| crystal | space group | case | method | result | experiment |
|---|---|---|---|---|---|
| Ru2Al3 | I4/mmm | (001) surface, 14.4 Å film | DFT-PBE | mean distance to the closest neighbouring atom 2.543 Å; separation of the film's two opposite outermost atomic planes 12.61 Å; separation of the closest pair of atoms 2.489 Å | - |
| MoS2Se2W | Cm | - | r2SCAN+D3(BJ) | lattice parameter a 12.77 Å; b-axis lattice constant 3.235 Å; length of lattice vector c 5.605 Å; crystallographic density D_x 7.273 g cm⁻³; mean distance to the closest neighbouring atom 2.443 Å; β (conventional cell) 98.42 ° | - |
| ordered Hf0.5Zr0.5O2(001) | P21 | 5.2 Å thick film | DFT-PBE | CBM depth below vacuum 1.47 eV | - |
| wurtzite CdTe | P63mc | (11-20) surface, 7.0 Å film | DFT-PBE | CBM depth below vacuum 3.72 eV | CdTe (F-43m): electron affinity 4.28 eV (p-type) |